We ran VASP (PBEsol) on GaP with 10^19.6 beryllium dopant atoms per cubic centimetre, synthesized at 1000 °C with the anion share set to 0.5 and found that its log10 of the holes per cm³ is 19.60, its acceptor level is 0.0392 eV, its log10 of the compensating charge per cm³ is 14.78 and its supersaturation is -0.448 eV.
We ran DFT (PBEsol) on Er5Pt3 (P63/mcm) (compare: mixture) (remark: 4f levels left out) and found that its volume in PBEsol is 22.12 Å³ per atom and its formation energy in PBEsol is -1.023 eV per atom.
We ran r2SCAN+rVV10 on K6CuAsO2 (C2/m) and found that its density is 2.61 g/cm³, its energy above competing phases is 13 meV/atom and its cohesive energy is 2.75 eV/atom.
We ran r2SCAN meta-GGA on Y2PtO2 (P-3m1) and found that its volume is 17.0 Å³/atom.
When ordered CsI0.25Cl0.75 (Im-3m) is calculated with DD-RSH-CAM with spin-orbit coupling, the calculated band gap is 7.10 eV.
We ran PBEsol interface line-up with HSE06 oxide band edges on TiN on 1.8 nm HfO2 and 0.7 nm SiO2, cap plane with 1 Ti, oxygen plane with 2 N and found that its effective work function is 4.16 eV.
When CaThIr (F-43m) is calculated with r2SCAN+rVV10, the volume is 27.0 Å³/atom.
When Ba2Ni2Ga3Si (Cm) is calculated with r2SCAN meta-GGA, the net magnetic moment is 0.00 μB/atom.